formula & case & theory & remark & activation energy of the reaction from the adsorbed state, from the local Arrhenius slope at 250 °C [eV] & base-10 logarithm of the unimolecular rate constant from the adsorbed state in s⁻¹ at 250 °C & log10 of the back-reaction rate constant in s⁻¹ at 250 °C & log10 of the reaction probability per surface collision at 250 °C \\
\hline
OH-covered wurtzite CoO(0001) (5.7 bridging OH/nm²) as a model for the native oxide on Co & reaction RuCp2 → C10H9Ru* + H* (by C-H scission, and then H2O leaves to the gas, taking the surface's OH with it; RuCp2 = bis(cyclopentadienyl)ruthenium), 1.40 nm² periodic slab, gas held at 10 Pa & transition-state theory on HSE06-D3(BJ)//r2SCAN+rVV10 & r2SCAN+rVV10 missed its lab check on sticking probabilities; a higher saddle may lie on the way; an unconfirmed saddle; from a constrained structure, not a true saddle & 0.72 & 5.7 & 8.6 & -6.0 \\
amorphous HfO2 surface bearing 6.7 OH groups per nm² & reaction O-H* + Hf(NMe2)4 → O-Hf(NMe2)3* + HNMe2 (Hf(NMe2)4 = tetrakis(dimethylamido)hafnium) at a full inhibitor layer of bis(dimethylamino)dimethylsilane (bound by SiMe2(NMe2)2 + H* → SiC4H12N* + C2H7N; 1.7 per nm²), 1.19 nm² periodic slab, gas held at 10 Pa & transition-state theory on rev-vdW-DF2//r2SCAN+rVV10 & not checked against measurements; from a constrained structure, not a true saddle; includes a rearrangement of the surface; one patch of a glass that a learned potential made; the top may be a constrained point on the way into the layer; with estimated vibrations & 1.37 & -5.7 & 1.1 & -18.7 \\